Simulation summary

DFT-LDA run on TiBi2S6 [Fdd2], -1.5% equibiaxial strain in (001) finished: volume = 27.5 Å3/atom